First-principles data

Formula  Space group  Case  Theory  Remark  Result
Y₇Au₂Te₂  Imm2  -  hybrid DFT (HSE06)  -  density of electronic states g(E) within roughly 0.4 eV on either side of the Fermi level 0.672 states/eV per atom
khatyrkite (Al₂Cu)  -  Nb on the Cu site (NbCu), doped with 25% niobium  DFT-PBEsol  -  density of electronic states g(E) within roughly 0.4 eV on either side of the Fermi level 0.430 states/eV per atom
HfTaNbN₃  P3m1  neutral O interstitial (Oᵢ), 48-atom simulation cell  SOGGA  -  density of electronic states g(E) within roughly 0.4 eV on either side of the Fermi level 0.278 states/eV per atom
Y4CoCuS2  Pm  -  DFT (r2SCAN)  -  density of electronic states g(E) within roughly 0.4 eV on either side of the Fermi level 0.643 states/eV per atom; energy relative to the composition-weighted average of Y₂CuS and Y₂CoS in their Cmcm forms 40.80 meV atom⁻¹
HfV₂SnS₈  Pm  -  r2SCAN+D3(BJ)  -  density of electronic states g(E) within roughly 0.4 eV on either side of the Fermi level 0.361 states/eV per atom; spin polarisation near the Fermi level 77.57 %; max. atomic spin moment ms 1.241 μ_B
Ru2Ni3CuAl6  P4mm  neutral Ru vacancy (site 2 of 2), 48-atom cell  DFT-PBEsol  -  density of electronic states g(E) within roughly 0.4 eV on either side of the Fermi level 0.402 states/eV per atom
ZrNiAl  P6̄2m  Au on the Ni site (AuNi) (6-fold site), doped with 16.7% gold  DFT-PBEsol  -  density of electronic states g(E) within roughly 0.4 eV on either side of the Fermi level 0.655 states/eV per atom
FeAl  Pm3̄m  vanadium on the Al site, 1 in every 16 substituted  DFT (r2SCAN)  doubtful  density of electronic states g(E) within roughly 0.4 eV on either side of the Fermi level 0.551 states/eV per atom; spin polarisation near the Fermi level -40.64 %; total spin moment per cell 10.69 μ_B; max. atomic spin moment ms 1.957 μ_B
Ag₆Zn₆Sn  C2/m  Ga on the Zn site (GaZn) (site 1 of 2), 1 in every 12 substituted  DFT-PBEsol  -  density of electronic states g(E) within roughly 0.4 eV on either side of the Fermi level 0.256 states/eV per atom
TiW₂Mn  P4/nmm  Mo on the Mn site (MoMn), doped with 25% molybdenum  DFT (r2SCAN)  -  density of electronic states g(E) within roughly 0.4 eV on either side of the Fermi level 0.615 states/eV per atom
BaPtCu  P6̄m2  Ga on the Pt site (GaPt), 1 in every 8 substituted  r2SCAN+rVV10  -  density of electronic states g(E) within roughly 0.4 eV on either side of the Fermi level 0.428 states/eV per atom
Ge₆SiC  P1  neutral vacancy on the C sublattice (VC), 32-atom simulation cell  DFT (r2SCAN)  -  density of electronic states g(E) within roughly 0.4 eV on either side of the Fermi level 0.173 states/eV per atom
Sn₂Si₆C₇Ge  R3m  neutral vacancy on the C sublattice (VC) (site 6 of 7), 48-atom simulation cell  DFT-PBEsol  -  density of electronic states g(E) within roughly 0.4 eV on either side of the Fermi level 0.152 states/eV per atom
CaMgCu  Pbcm  -  HSEsol  -  density of electronic states g(E) within roughly 0.4 eV on either side of the Fermi level 0.440 states/eV per atom
monoclinic BaBiO₃  C2/m  -  SCAN  -  density of electronic states g(E) within roughly 0.4 eV on either side of the Fermi level 0.055 states/eV per atom
Ta₄Mo₃Ir  Pmmm  neutral vacancy on the Ta sublattice (VTa) (next to 2 Ir and 6 Mo), 32-atom simulation cell  SG4  -  density of electronic states g(E) within roughly 0.4 eV on either side of the Fermi level 0.675 states/eV per atom